crystal & system & method & remark & result \\
\hline
the gas-phase protolysis WCl5I + HI → WCl4I2 + HCl & - & ωB97X-D3(BJ) & - & reaction entropy at 298 K and 1 bar -5.3 J/(mol K); zero-point contribution to the reaction enthalpy 1.5 kJ/mol \\
gas-phase ligand exchange Ir(acac)(CO)$_2$ + TiCl$_4$ → IrCl(CO)$_2$ + Ti(acac)Cl$_3$ & acac: acetylacetonate & ωB97X-D3(BJ) & - & reaction entropy at 298 K and 1 bar 32.7 J/(mol K); zero-point contribution to the reaction enthalpy -3.5 kJ/mol \\
the gas-phase ligand exchange MoH(O)2Br + BH3 → MoH2(O)2 + BH2Br & - & ωB97X-D3(BJ) & - & reaction entropy at 298 K and 1 bar 6.3 J/(mol K); zero-point contribution to the reaction enthalpy 0.6 kJ/mol \\
the gas-phase oxidative addition CuCl + HBr → CuHBrCl & - & ωB97X-D3(BJ) & a species has a lower, rearranged form; a species is a high-lying triplet, not what would really form & reaction entropy at 298 K and 1 bar -105.8 J/(mol K); zero-point contribution to the reaction enthalpy 2.2 kJ/mol \\
metathesis reaction Ti(CH$_3$)Cl$_3$ + SiH$_2$I$_2$ → TiCl$_3$I + SiH$_2$ICH$_3$ in the gas phase & - & ωB97X-D3(BJ) & - & reaction entropy at 298 K and 1 bar -1.3 J/(mol K); zero-point contribution to the reaction enthalpy 4.9 kJ/mol \\
metathesis reaction ScCl$_3$ + GeH$_4$ → ScHCl$_2$ + GeH$_3$Cl in the gas phase & - & ωB97X-D3(BJ) & - & reaction entropy at 298 K and 1 bar 25.7 J/(mol K); zero-point contribution to the reaction enthalpy -3.6 kJ/mol \\
bimolecular gas-phase insertion step GeH$_2$ + SiH$_2$Cl$_2$ → GeH$_2$ClSiH$_2$Cl & - & ωB97X-D3(BJ) & - & reaction entropy at 298 K and 1 bar -147.4 J/(mol K); zero-point contribution to the reaction enthalpy 12.9 kJ/mol \\
MoBr$_4$ + Si$_2$Cl$_6$ → Mo(SiCl$_3$)Br$_3$ + SiBrCl$_3$ (silylation, gas phase) & - & ωB97X-D3(BJ) & - & reaction entropy at 298 K and 1 bar 8.3 J/(mol K); zero-point contribution to the reaction enthalpy 0.3 kJ/mol \\
gas-phase reaction HfCpCl3 → HfCl3 + Cp & - & PBE0-D3(BJ) & not checked against measurements & reaction entropy at 298 K and 1 bar 191 J/(mol K) \\
gas-phase reaction Rh2Cl2(PF3)4 → Rh2Cl2(PF3)3 + PF3 & - & PBE0-D3(BJ) & not checked against measurements & reaction entropy at 298 K and 1 bar 198 J/(mol K) \\
ligand swap between (cod)Pt(CH$_3$)$_2$ and BCl$_3$ in the gas phase, forming (cod)Pt(CH$_3$)Cl + BCl$_2$CH$_3$ & cod: 1,5-cyclooctadiene & ωB97X-D3(BJ) & - & reaction entropy at 298 K and 1 bar 18.7 J/(mol K); zero-point contribution to the reaction enthalpy 2.3 kJ/mol \\
Rh(NH$_2$)Cl$_2$ + NH$_3$ → Rh(NH$_2$)$_2$Cl + HCl (gas-phase protonolysis) & - & ωB97X-D3(BJ) & - & reaction entropy at 298 K and 1 bar -23.1 J/(mol K); zero-point contribution to the reaction enthalpy -4.4 kJ/mol \\